BaAu2SnS4 (I222)
functional: PBEsol
S-wave velocity of the polycrystalline material: 1.281 km s⁻¹
θD from elastic constants: 146.0 K

Fe3 Ge2 Sn1 (P6/mmm)
functional: PBEsol
S-wave velocity of the polycrystalline material: 2.940 km s⁻¹
θD from elastic constants: 400.8 K

VMoIrRh (Pmmm)
functional: HSE06
S-wave velocity of the polycrystalline material: 3.389 km s⁻¹
θD from elastic constants: 468.5 K

Ba1 Ca2 Na3 P2 Sb1 (Amm2)
functional: MACE-MPA-0 (machine-learned potential)
S-wave velocity of the polycrystalline material: 2.734 km s⁻¹
θD from elastic constants: 301.9 K

Co2 Fe3 Mn1 Ni2 (C222)
functional: PET-OMat-S (machine-learned potential)
S-wave velocity of the polycrystalline material: 2.832 km s⁻¹
θD from elastic constants: 417.8 K

Zr6Al2GaC3 (C2/m)
functional: PET-OMAD-S (machine-learned potential)
S-wave velocity of the polycrystalline material: 3.564 km s⁻¹
θD from elastic constants: 459.5 K

B4 Co5 Ir1 Sc2 (Cmmm)
functional: PBEsol
S-wave velocity of the polycrystalline material: 4.024 km s⁻¹
θD from elastic constants: 610.3 K

Ge4 Pb3 Si1 (Pmm2)
functional: PET-MAD-S 1.6 (machine-learned potential)
S-wave velocity of the polycrystalline material: 1.790 km s⁻¹
θD from elastic constants: 193.9 K

Al1 Ga2 In3 P6 (P3m1)
functional: PBEsol
S-wave velocity of the polycrystalline material: 3.000 km s⁻¹
θD from elastic constants: 351.2 K

Au2 Ga1 Sr1 (R-3m)
functional: HISS
S-wave velocity of the polycrystalline material: 1.624 km s⁻¹
θD from elastic constants: 187.3 K

Cs2 K1 Rb1 S1 Se1 (I2_12_12_1)
functional: HISS
S-wave velocity of the polycrystalline material: 1.327 km s⁻¹
θD from elastic constants: 126.5 K

Fe2 Mn1 Pt5 (I4/mmm)
functional: PBEsol
remark: not the ground state
S-wave velocity of the polycrystalline material: 2.413 km s⁻¹
θD from elastic constants: 332.9 K